First-principles data

[HSE] monoclinic HfO₂ in P2₁/c, no. 14, Ru substituting for Hf (Ru_Hf), total spin moment of 2 μB in the +2 charge state and 3 μB in the +1 charge state (remark: the host itself traps this carrier about as well): (+/2+) double donor level above the valence band = 0.47 eV, (+/2+) double donor level below the conduction band = 5.25 eV
[DD-r²SCAN] 3C-SiC in F-43m, vacancy of Si, net spin 1 μB at charge +1 and 0 μB at charge 0 (remark: the same atoms are lower as another defect; may be a broken-symmetry spin state; the spin is unsure): (0/+) donor level above the valence band = 0.08 eV, (0/+) donor level below the conduction band = 2.53 eV
[HSE] β-Si3N4 in P63/m, interstitial Fe, net spin 3 μB at charge +1 and 2 μB at charge 0: (0/+) donor level above the valence band = 4.70 eV, (0/+) donor level below the conduction band = 1.07 eV
[HSE] 2H-WSe₂, F substituting for Se (F_Se) (remark: a charge may not be stable; this method missed its lab check): (-/0) acceptor level above the valence band = 1.41 eV, (-/0) acceptor level below the conduction band = 0.11 eV